We ran transition-state theory on r²SCAN+rVV10 on a single Y adatom on the Au(111) surface (remark: this method missed its lab check on barriers; only a scale, as the barrier is under 3 kT) and found that its jump rate per path along the easiest diffusion direction at 25 °C is 1.7e+11 s⁻¹, its jump rate per path along the easiest diffusion direction at 100 °C is 3e+11 s⁻¹, its jump rate per path along the easiest diffusion direction at 250 °C is 5.6e+11 s⁻¹ and its jump rate per path along the easiest diffusion direction at 400 °C is 8e+11 s⁻¹.
We ran HSE06 on r²SCAN geometries on an H atom (neighbours In at 1.79 Å (which has 5 O), Ga at 2.02 Å (5 O), Zn at 2.04 Å (4 O); nearest O at 2.37 and 2.41 Å) at an O vacancy with one H 3.8 Å away (charge 0; as H on metal; the missing O was bonded to 1 In and 2 Ga; the metals nearest to the vacant site are In at 1.5 Å, Ga at 1.8 Å, Zn at 2.3 Å, Ga at 2.8 Å and Zn at 3.7 Å) in amorphous indium gallium zinc oxide with an atomic ratio of In:Ga:Zn = 1:2:1 (remark: a learned potential made the glass; this form is never the stable one in HSE06) and found that its s-channel spin population in the atom's projector augmented-wave sphere is 0.005 electrons.
When an O atom (neighbours In at 2.09 Å (which has 5 O), In at 2.18 Å (5 O), In at 2.25 Å (5 O), In at 2.35 Å (5 O); 2.8 Å from the defect) at interstitial H (charge -1; as H on metal; nearest metals In at 1.9 Å, In at 2.2 Å, Ga at 2.9 Å, Zn at 2.9 Å and In at 3.1 Å) in amorphous indium gallium zinc oxide with an atomic ratio of In:Ga:Zn = 10:1:1 is calculated with HSE06 on r²SCAN geometries (remark: such values missed their lab check; a learned potential made the glass; usually not the lowest form at this charge), the oxygen-17 quadrupolar coupling C_Q is 2.31 MHz and the electric-field-gradient (EFG) asymmetry η is 0.78.
When Sn(N) in TaN (space group P-62m, No. 189) is calculated with PBEsol on r²SCAN geometries (remark: not checked against measurements; may not be converged with the cell's size), the solution energy of Sn relative to bulk Sn and N2 is 11.36 eV.
When an In atom (neighbours O at 2.07, 2.18, 2.18, 2.20 and 2.32 Å; H at 2.00 Å; nearest metal In at 3.06 Å; 2.0 Å from the defect) at an O vacancy holding one H (charge 0; as H on metal; the missing O was bonded to 3 In; nearest metals In at 1.8 Å, In at 2.3 Å, In at 2.3 Å, Zn at 3.1 Å and In at 3.5 Å) in In-Zn-O in the amorphous phase (In:Zn at. ratio 2:1) is calculated with LAK on r²SCAN geometries (remark: a learned potential made the glass; it may ionize in a larger cell; this form is never the stable one in HSE06), the s-channel spin population in the atom's projector augmented-wave sphere is 0.011 electrons, the p-orbital spin population in the atom's PAW sphere is 0.015 electrons and the on-site d spin population (PAW sphere) is 0.009 electrons.
We ran ωB97X-D3(BJ) on the pre-reaction complex of the gas-phase ligand exchange WH2Br3 + BH3 → WH3Br2 + BH2Br (in the doublet electronic state) and found that its S − ΣS(free reactants) at 298 K, 1 bar is -167.4 J/(mol K), its r(W–B) for the extra bond linking the two reactants is 2.11 Å, its Mayer bond order of the additional W–B bond between the two reactants is 0.61, its r(W–H) for the extra bond linking the two reactants is 1.92 Å, its Mayer bond order of the additional W–H bond between the two reactants is 0.32 and its r(H–B) for the extra bond linking the two reactants is 1.29 Å.
We ran LAK on r²SCAN geometries on an O atom (bonded to 2 In and 1 Ga; 4.00 Å from the defect) at interstitial H (charge -1; as a hydroxyl; nearest metals In at 2.5 Å, In at 2.5 Å, In at 2.6 Å, In at 2.8 Å and Ga at 3.0 Å) in In-Ga-O in the amorphous phase (In:Ga at. ratio 1:1) (remark: such values missed their lab check; a learned potential made the glass; metals trap two of the electrons, and in HSE06 such forms are almost never as stable as charge +1; includes a lasting rearrangement of the glass) and found that its oxygen-17 quadrupolar coupling C_Q is 5.38 MHz.
When the elementary step Ir(acac)2* + O* → Ir(CH3C(O)CHC(CH2)O)(acac)* + OH* over Ir(100) (acac: acetylacetonate) is calculated with harmonic transition-state theory on r²SCAN+rVV10//rev-vdW-DF2 (remark: the same calculation in rev-vdW-DF2 missed its lab check on barriers; the barrier may be too low, as DFT didn't follow the whole path; the barrier may be far too high, as the path may not begin at the reactant's lowest pose), the log10 of the forward rate coefficient in s⁻¹ per surface site at 200 °C, for unit coverages of the reactants is -1.7, the log10 of the forward rate coefficient in s⁻¹ per surface site at 300 °C, for unit coverages of the reactants is 0.6, the log10 of the forward rate coefficient in s⁻¹ per surface site at 400 °C, for unit coverages of the reactants is 2.2 and the lg(k_rev/s⁻¹) at 300 °C, site-normalised, unit coverages is -6.6.
We ran HSE06 on r²SCAN geometries on the recoil ejection of Mo from the surface of monolayer of MoS2, then modified (S replaced by F: 2.9 per nm²) (kick along the outward normal to the Mo atom, which has 3 Mo-S and 3 Mo-F bonds to the surface and lies 1.51 Å below the highest atom, 1.40 nm² cell at 0 K) (remark: not checked against measurements) and found that its single-point removal energy of neutral Mo with no geometry optimization is 8.96 eV.
When intact adsorbed Cl2 on bare (-111) surface of monoclinic HfO2 (adsorbed at an areal density of 0.76/nm²) is calculated with r²SCAN on r²SCAN+rVV10 geometries (remark: at best metastable, as a reacted form is lower), the change in vacuum level on adsorption (after minus before) is -0.07 eV.
We ran RPBE on r²SCAN geometries on Ta(Al) in AlMo3 (space group Pm-3n, No. 223) (chemical potentials bounded by the elemental phases or spontaneous vacancy formation, competing compounds not considered) (remark: not checked against measurements) and found that its Ta impurity formation energy in the Mo-rich limit, referenced to bulk Ta is 0.37 eV and its Ta impurity formation energy in the Al-rich limit, referenced to bulk Ta is 1.29 eV.
When the gas-phase dissociative ionization e⁻ + IrCp(OH2) → Ir(OH2) + Cp⁺ + 2 e⁻ is calculated with CCSD(T)//ωB97X-D3(BJ) (remark: not checked against measurements; includes a large, rough spin-orbit shift; a ground state's spin is unsure), the 0 K thermochemical limit for the reaction is 11.98 eV.